First-principles data

DFT-HSE06 run on diamond cubic Si (Fd-3m), Zn-As pair (ZnSi–AsSi), charge 0, spin 1/2, about Cs symmetry, nucleus: Si with 4 Si at 2.36 to 2.37 Å, 2.36 Å from the atom with the most spin, mean of 2 alike finished: net spin on the atom (in its Voronoi cell) = 0.040 electrons, net s spin on the atom (in its PAW sphere) = 0.001 electrons, net p spin on the atom (in its PAW sphere) = 0.015 electrons, net d spin on the atom (in its PAW sphere) = 0.003 electrons